Simulation summary

According to DFT (r2SCAN), Ga2AlP3 in C222 has a calculated E_g^dir of 1.948 eV.
According to DFT (r2SCAN), rhombohedral Mn₂S₃ in R3̄c, no. 167 (at 1.5 GPa) has a total magnetic moment per atom of 0.00 Bohr magnetons per atom.